## Si(100)-(2×1), with one F on each dimer atom, one impact of a neutral 50 eV Ar atom, incident at 75° from the normal, on a line that passes 1.24 Å from F 1.5 Å above the top and 0.74 Å from F 1.5 Å above the top, slab at 0 K, at the moment of the greatest force on the projectile
RPBE on r2SCAN geometries results
remark: not checked against measurements; one trajectory, not a mean
potential energy relative to the slab at rest and the projectile at infinity: 6.19 eV

## hydroxylated monoclinic HfO2(-111), with 2.3 terminal OH and 2.3 bridging OH per nm², after adding 6.1 HF per nm², one impact of a neutral 25 eV Ar atom, incident along the normal, aimed at a point 0.1 Å from the highest Hf atom, on a line that passes 1.56 Å from H 0.9 Å above the top and 1.62 Å from H 0.8 Å above the top, slab at 0 K, at the moment of the greatest force on the projectile
r2SCAN results
remark: not checked against measurements; one trajectory, not a mean
potential energy relative to the slab at rest and the projectile at infinity: 9.25 eV

## bare W(110), one impact of a neutral 50 eV Ar atom, incident at 75° from the normal, on a line that passes 1.83 Å from W at the top and 1.43 Å from W at the top, slab at 0 K, at the moment of the greatest force on the projectile
r2SCAN results
remark: not checked against measurements; one trajectory, not a mean
potential energy relative to the slab at rest and the projectile at infinity: 3.70 eV

## ML WSe2, one impact of a neutral 25 eV H atom, incident along the normal, on a line that passes 0.51 Å from Se at the top and 1.48 Å from W 1.7 Å below the top, slab at 0 K, at the moment of the greatest force on the projectile
r2SCAN+rVV10 on r2SCAN geometries results
remark: not checked against measurements; the pseudopotentials make the closest collision's repulsion too low; one trajectory, not a mean
potential energy relative to the slab at rest and the projectile at infinity: 23.40 eV

## bare (0001) surface of β-Si3N4 in a reconstructed form, one impact of a neutral 25 eV O atom, incident along the normal, on a line that passes 1.78 Å from N 0.8 Å below the top and 0.46 Å from Si 1.9 Å below the top, slab at 0 K, at the moment of the greatest force on the projectile
RPBE on r2SCAN geometries results
remark: not checked against measurements; one trajectory, not a mean
potential energy relative to the slab at rest and the projectile at infinity: 16.75 eV

## clean (10-10) surface of GaN, one impact of a neutral 15 eV Ar atom, incident along the normal, aimed at a point 0.1 Å from the middle of the widest gap between the top atoms, on a line that passes 1.64 Å from N at the top and 1.73 Å from Ga 0.3 Å below the top, slab at 0 K, at the moment of the greatest force on the projectile
r2SCAN+rVV10 on r2SCAN geometries results
remark: not checked against measurements; one trajectory, not a mean
potential energy relative to the slab at rest and the projectile at infinity: 9.80 eV

## bare α-quartz SiO2(0001), closed by siloxane bridges, one impact of a neutral 25 eV H atom, incident along the normal, aimed at a point 0.1 Å from the highest Si atom, on a line that passes 1.57 Å from O at the top and 1.51 Å from O 0.1 Å below the top, slab at 0 K, at the moment of the greatest force on the projectile
RPBE on r2SCAN geometries results
remark: not checked against measurements; the pseudopotentials make the closest collision's repulsion too low; one trajectory, not a mean
potential energy relative to the slab at rest and the projectile at infinity: 23.86 eV